Calculated properties

According to DFT-PBEsol, GaAl3Sb4 in P-43m has an average electron effective mass of 0.11 m0. According to DFT-r2SCAN, K2TlPO4 in Imm2 (remark: doubtful) has an average electron effective mass of 1.12 m0. At the DFT-PBEsol level, Cu2HgSiS4 in I-42m, tetragonal (at a pressure of 6 GPa) shows an average electron effective mass of 0.16 m0. According to DFT-HSE06, KInSe2 in R-3m has an average electron effective mass of 0.16 m0. At the r2SCAN+rVV10 level, SrPb2Te3 in P-3m1, trigonal (constrained to the SrSn2Te3 lattice) shows an average electron effective mass of 0.20 m0. At the DFT-HSE06 level, Cd5ZnS4Te2 in P3m1, trigonal shows an average electron effective mass of 0.14 m0. According to rMS-RPBEl, elemental silicon in C2/m, monoclinic has an average electron effective mass of 0.31 m0. When Si (phase not stated) is measured, the electron mass is 0.19 m_e (lowest value of the anisotropic mass). At the rVV10 level, C14H12N2O4 in P-1, triclinic (+1.6% (001) biaxial strain, out-of-plane dimension fixed) (remark: doubtful) shows an average electron effective mass of 3.75 m0. According to GFN1-xTB (tight binding), Mo3SSe5 in Cm, monoclinic ((001) in-plane biaxial strain of +1.5%) (remark: doubtful) has an average electron effective mass of 0.83 m0. According to DFT (LDA), InAlN2 in Pca21, orthorhombic has an average electron effective mass of 0.20 m0. At the r2SCAN+SOC level, C10H10Cl2N2Pd in C2/m (remark: doubtful) shows an average electron effective mass of 2.26 m0. According to r2SCAN+D4, C38H52N2Se2 in P-1 has an average electron effective mass of 1.86 m0. At the DFT (LDA) level, Ca2Pb4Se3S3 in P2/m, monoclinic shows an average electron effective mass of 0.19 m0. According to LMBJ, Sr2AuAsO6 in C2/m, monoclinic ((010) in-plane biaxial strain of -0.75%) has an average electron effective mass of 2.55 m0. At the rVV10 level, C10H6Te2 in P-1, triclinic shows an average electron effective mass of 1.60 m0. At the DFT-PBEsol level, RbCaSbI6 in P312, trigonal shows an average electron effective mass of 0.98 m0. According to r2SCAN+D3(BJ), C7H4Br2Se in P21/m, monoclinic (remark: doubtful) has an average electron effective mass of 1.35 m0. At the rev-vdW-DF2 level, monoclinic diarsenic tritelluride (+3% [001]/[010] shear strain) (remark: doubtful: the gap is so narrow that the bands may be inverted) shows an average electron effective mass of 0.17 m0. In experiments on unstrained As2Te3 (C2/m), the electron mass is 0.36 m_e (300 K). According to DFT-PBEsol, In6GaP7 in R3, rhombohedral has an average electron effective mass of 0.05 m0. According to HSE06+D3, C7H8N2O2 in Cc, monoclinic has an average electron effective mass of 2.78 m0. According to DFT-r2SCAN, MnB2GeO6 in R-3 (spins ferromagnetic) has an average electron effective mass of 0.64 m0. At the DFT-r2SCAN level, CrSn2TaO8 in Immm, orthorhombic shows an average electron effective mass of 0.82 m0. According to DFT-PBEsol, RbGeBiI6 in P312, trigonal has an average electron effective mass of 0.51 m0. At the DFT-r2SCAN level, Sc3Al3WO12 in R3, rhombohedral (remark: doubtful) shows an average electron effective mass of 5.55 m0. At the DFT-HSE06 level, CaHg3STe3 in Amm2, orthorhombic shows an average electron effective mass of 0.05 m0. At the DFT-r2SCAN level, MgSb4O8 in P-1, triclinic (constrained to the MgBi4O8 lattice) shows an average electron effective mass of 0.96 m0. At the DFT-r2SCAN level, CdHg2ZnTe4 in R3m (remark: doubtful: the gap is so narrow that the bands may be inverted) shows an average electron effective mass of 0.02 m0. At the GLLB-SC level, zincblende SiSn (+1.5% (111) biaxial strain, out-of-plane dimension fixed) shows an average electron effective mass of 0.14 m0. According to DFT-r2SCAN, C12H30I4N2 in C2/m (at 3 GPa) has an average electron effective mass of 1.69 m0. At the HSE12 level, SrGe2Te3 in P-3m1 shows an average electron effective mass of 0.21 m0. At the HSE12 level, K2HgSiSe4 in I-42m, tetragonal (constrained to the K2HgGeSe4 lattice) shows an average electron effective mass of 0.31 m0. According to DFT-PBEsol, Cs2HfClBr5 in I4mm, tetragonal (remark: doubtful) has an average electron effective mass of 1.37 m0.